First-principles data

Within r2SCAN+D3(BJ), SnPt3S3Se5 (space group Pm) is found to have a computed band gap E_g of 0.44 eV.
Within HSE06, Ti2NbVSi4 (space group Pmmm) (remark: doubtful: it includes the strain energy of another functional's geometry) is found to have a formation energy per atom of -0.50 eV/atom.